Calculated properties

r²SCAN gives SnHfO3 (R-3c) an E_form of -2.59 eV/atom.